- V₆PdSi (Pm3̄, no. 200): DFT-r2SCAN real permittivity ε′ at 633 nm -14, ε″(633 nm) 33
- Ba₂Pd₆AlSn (C2/m, no. 12): DFT-r2SCAN real permittivity ε′ at 633 nm 2.6, ε″(633 nm) 19
- MnCu₄Al (Cmmm, no. 65): DFT-r2SCAN real permittivity ε′ at 633 nm -5.9, ε″(633 nm) 13
- ScHf₂Zr (R3m, no. 160): DFT-r2SCAN real permittivity ε′ at 633 nm -1.8, ε″(633 nm) 19
- Ru₂AlGe (P4/mmm, no. 123): DFT-r2SCAN real permittivity ε′ at 633 nm 7.5, ε″(633 nm) 7.0
- Ca2AgAl6 (C2/m): DFT-r2SCAN real permittivity ε′ at 633 nm -9.3, ε″(633 nm) 28
- CaScGa₂Al₂ (P3̄m1, no. 164): DFT-r2SCAN real permittivity ε′ at 633 nm -0.53, ε″(633 nm) 19
- PtAu₈Zn₂ (C2/m, no. 12): DFT-r2SCAN real permittivity ε′ at 633 nm -11, ε″(633 nm) 10
- TaFeRhPt (Pmmm, no. 47): DFT-r2SCAN real permittivity ε′ at 633 nm 21, ε″(633 nm) 40
- Ti₃GaAl₂ (Cmmm, no. 65): DFT-r2SCAN real permittivity ε′ at 633 nm 1.7, ε″(633 nm) 17
- Sr2Pd3Ga4Ge (P-4m2): DFT-r2SCAN real permittivity ε′ at 633 nm -12, ε″(633 nm) 17
- SrRh2P2 (I4/mmm): DFT-r2SCAN real permittivity ε′ at 633 nm 2.1, ε″(633 nm) 11
- Ti2CoGa3 (P63/mmc): DFT-r2SCAN real permittivity ε′ at 633 nm 6.5, ε″(633 nm) 25
- Zr₄PtAu (P4/mcc, no. 124): DFT-r2SCAN real permittivity ε′ at 633 nm -6.8, ε″(633 nm) 19
- BaMgAu₂ (Pnma, no. 62): DFT-r2SCAN real permittivity ε′ at 633 nm -9.2, ε″(633 nm) 12
- PtAu₂Sn₂Ge₂ (C2/m, no. 12): DFT-r2SCAN real permittivity ε′ at 633 nm -14, ε″(633 nm) 25
- Zr₃Fe (C2/m, no. 12): DFT-r2SCAN real permittivity ε′ at 633 nm -1.2, ε″(633 nm) 25
- ScPdPtGa (F4̄3m, no. 216): DFT-r2SCAN real permittivity ε′ at 633 nm -6.9, ε″(633 nm) 9.1
- Ca2IrZn (Amm2): DFT-r2SCAN real permittivity ε′ at 633 nm -5.7, ε″(633 nm) 15
- ScMgHf (P4/nmm, no. 129): DFT-r2SCAN real permittivity ε′ at 633 nm -9.0, ε″(633 nm) 21
- La₂CuIn₈ (P4/mmm, no. 123): DFT-r2SCAN real permittivity ε′ at 633 nm -18, ε″(633 nm) 24
- Zr₂Cu₅Zn₁₂ (R3̄m, no. 166): DFT-r2SCAN real permittivity ε′ at 633 nm -6.5, ε″(633 nm) 15
- Yb(NH₂)₂ (I4₁/amd, no. 141): DFT-r2SCAN real permittivity ε′ at 633 nm 2.6, ε″(633 nm) 2.1
- Y₃Pt₅ (Cmmm, no. 65): DFT-r2SCAN real permittivity ε′ at 633 nm -5.8, ε″(633 nm) 19
- Ti₅VRu₆ (Immm, no. 71): DFT-r2SCAN real permittivity ε′ at 633 nm 26, ε″(633 nm) 38
- elemental tin (I4/m, no. 87): DFT-r2SCAN real permittivity ε′ at 633 nm -38, ε″(633 nm) 20
- ScRuRh₂B (P4/mmm, no. 123): DFT-r2SCAN real permittivity ε′ at 633 nm 16, ε″(633 nm) 21
- Sc₃Pt₂Zn₃ (P6̄2m, no. 189): DFT-r2SCAN real permittivity ε′ at 633 nm -4.0, ε″(633 nm) 16
- Y₈NSe₄S₃ (R3̄m, no. 166): DFT-r2SCAN real permittivity ε′ at 633 nm -4.9, ε″(633 nm) 7.4
- Sc₅Ir₄Pt (P4/mmm, no. 123): DFT-r2SCAN real permittivity ε′ at 633 nm -8.1, ε″(633 nm) 11
- Zr₂TiAuC (P4/mmm, no. 123): DFT-r2SCAN real permittivity ε′ at 633 nm 7.3, ε″(633 nm) 19
- HfRhZn₃ (P2₁/m, no. 11): DFT-r2SCAN real permittivity ε′ at 633 nm -0.79, ε″(633 nm) 25